Within r²SCAN, SrMoF6 in Fm-3m (remark: doubtful: the run may have ended in a false, metastable or unconverged electronic or spin state) is found to have a lowest zone-center optical phonon frequency (negative if imaginary) of -1009 1/cm. Cu$_{2}$SnTe$_{3}$ in Imm2 (+1% (010) biaxial strain) was studied in HISS (remark: doubtful), where its calculated E$_{gap}$ equals 0.50 eV. Within r²SCAN, AgCu$_{2}$GaTe$_{4}$ in Pmm2 is found to have an average DOS within approximately ±0.4 eV of the Fermi level of 0.569 states/eV per atom and an energy relative to the ordered I$\bar{4}$2m structure of 9.838 meV per atom. Within r²SCAN, Ni$_{4}$Pt$_{3}$ in Immm (magnetic moments reversed on every other (010) plane) is found to have a mass density of 15.13 g/cm^3 and a mean distance to the closest neighbouring atom of 2.586 angstrom.